Computed values

r2SCAN+U+rVV10 run on Cs₂VCl₄ in I4/mmm finished: energy above the convex hull = 23 meV/atom, volumetric mass density = 3.57 g/cm^3